crystal & symmetry & method & result & lab value \\
\hline
ZnFe(O2)F5 & Imma & r²SCAN+U & mean Bader charge (Zn) 1.54 e; mean Bader charge (Fe) 2.17 e; mean Bader charge (O) 0.00 e; mean Bader charge (F) -0.74 e & - \\
Th2Au3Zn & No. 44 & r2SCAN & mean Bader charge (Th) 1.77 e; mean Bader charge (Au) -1.14 e; mean Bader charge (Zn) -0.10 e & - \\
CaMgAl & No. 38 & r2SCAN & shear modulus 33.1 GPa; Young's modulus 79.2 GPa; Poisson ratio 0.19; density 2.08 g/cm³; hydrostatic bulk modulus 43.2 GPa; universal anisotropy index 0.05 & - \\
RbFeS2 & No. 15 & r²SCAN+rVV10 & elastic constant (C11) 36.7 GPa; elastic constant (C12) 13.9 GPa; elastic constant (C13) 15.6 GPa; elastic constant (C22) 33.7 GPa; elastic constant (C23) 8.4 GPa; elastic constant (C33) 70.6 GPa & - \\
CaNi2Si3 & No. 12 & r2SCAN & electrons per atom (filled shells, Ni 3d) 8.9; band centre from the Fermi level (filled shells, Ni 3d) -2.68 eV; electrons per atom (filled shells, Si 3p) 3.1; band centre from the Fermi level (filled shells, Si 3p) -4.24 eV & - \\
SrCu2SiSe4 & No. 23 & r2SCAN & mean Bader basin volume (Sr) 20.1 Å³; mean Bader basin volume (Cu) 16.3 Å³; mean Bader basin volume (Si) 8.3 Å³; mean Bader basin volume (Se) 31.9 Å³ & - \\
W2Cr & No. 63 & r2SCAN & mean Bader charge (W) -0.15 e; mean Bader charge (Cr) 0.30 e & - \\
Cs2SiCl5F & I4mm & r²SCAN+rVV10 shifted to the HSE06 gap & refractive index at long wavelengths 1.67; electronic permittivity 2.79; refractive index at 589 nm 1.69; birefringence at long wavelengths 0.019; birefringence at 589 nm 0.021; Abbe number 52 & - \\
SrFe2Al10 & No. 63 & r2SCAN & mean Bader basin volume (Sr) 17.0 Å³; mean Bader basin volume (Fe) 23.4 Å³; mean Bader basin volume (Al) 14.6 Å³ & - \\
Zr3In & No. 139 & r2SCAN & resistivity times mean free path along worst axis 33.3 ×10⁻¹⁶ Ω m² & - \\
β-BiB3O6 & P21/c & r2SCAN & hole mass (along b) 0.79 m_e; hole mass (along a) 1.9 m_e; hole mass (normal to the ab plane) 21 m_e & - \\
Sc2CrSbO8 & No. 65 & r²SCAN+U & electrons per atom (filled shells, Sc 3d) 1.1; band centre from the valence band top (filled shells, Sc 3d) -3.19 eV; electrons per atom (filled shells, Cr 3d) 3.8; band centre from the valence band top (filled shells, Cr 3d) -3.81 eV; electrons per atom (filled shells, Sb 5s) 0.7; band centre from the valence band top (filled shells, Sb 5s) -8.13 eV & - \\
Sr5Mg2Sb5F & No. 63 & r²SCAN+rVV10 & elastic constant (C11) 84.8 GPa; elastic constant (C12) 23.4 GPa; elastic constant (C13) 27.9 GPa; elastic constant (C22) 62.2 GPa; elastic constant (C23) 25.6 GPa; elastic constant (C33) 69.7 GPa & - \\
La2NiB10 & No. 55 & r2SCAN & interband ε2 (0.5 eV) 40; interband ε2 (0.75 eV) 27; interband ε2 (1 eV) 17; interband ε2 (1.25 eV) 13; interband ε2 (1.5 eV) 13; interband ε2 (2 eV) 13 & - \\
Mg2TaPd8 & No. 12 & r2SCAN & interband ε2 (3 eV) 16; interband ε2 (5 eV) 5.3 & - \\
CoAuSe4 & No. 10 & r2SCAN & net magnetic moment 0.00 μB/atom & - \\
tetragonal CuRh2O4 & - & r2SCAN & reflectance (450 nm) 30 %; reflectance (550 nm) 29 %; reflectance (633 nm) 30 %; reflectance (650 nm) 30 % & - \\
Ti3CuC & No. 221 & r2SCAN & interband ε2 (0.5 eV) 9.0; interband ε2 (0.75 eV) 19; interband ε2 (1 eV) 24; interband ε2 (1.25 eV) 20; interband ε2 (1.5 eV) 20; interband ε2 (2 eV) 25 & - \\
tsumoite (bismuth monotelluride) & - & r²SCAN+rVV10 & shear modulus 19.3 GPa; Young's modulus 48.3 GPa; Poisson ratio 0.25; density 8.00 g/cm³; hydrostatic bulk modulus 30.4 GPa; universal anisotropy index 2.1 & density 8.16 g/cm³ (tsumoite, measured specific gravity) \\
TlTiSbO4 & No. 11 & r²SCAN+rVV10 shifted to the HSE06 gap & onset of direct absorption at 1 per μm 4.23 eV; calculated onset above band gap 0.08 eV; onset of direct absorption at 10 per μm 4.33 eV; direct absorption at 589 nm 0.00 per μm; efficiency of an ideal solar cell 0.5 μm thick by direct absorption 0.0 % & - \\
Pd2AgSb & No. 225 & r2SCAN & nearest neighbours (Pd–Ag) 2.81 Å; nearest neighbours (Pd–Sb) 2.81 Å & - \\
MoOSeCl7 & No. 2 & r²SCAN+U+rVV10 & formation energy -0.85 eV/atom & - \\
SrFeIrP2 & I-4m2 & r2SCAN & electrons per atom (filled shells, Fe 3d) 6.9; band centre from the Fermi level (filled shells, Fe 3d) -2.58 eV; electrons per atom (filled shells, Ir 5d) 8.1; band centre from the Fermi level (filled shells, Ir 5d) -4.06 eV; electrons per atom (filled shells, P 3p) 3.9; band centre from the Fermi level (filled shells, P 3p) -4.66 eV & - \\
C10H10AuN2O2S8 & No. 14 & r²SCAN+rVV10 & quadrupole coupling size (O) 10.3 MHz; highest NQR line (O) 2.74 MHz & - \\